Calculated properties

- LaCl3(10-10) surface, top La atom (originally bonded to 8 Cl) carrying 2 NH2 (the surface has 2 Cl fewer), 1.96 nm^2 surface supercell: r2SCAN+rVV10 Bader charge q of the lanthanum atom 2.14 e, total ligand charge by Bader partitioning -1.28 e, La atom outward displacement -0.03 Å, minimum bond length of the La atom to the surface 2.90 Å, number of remaining La–surface bonds 6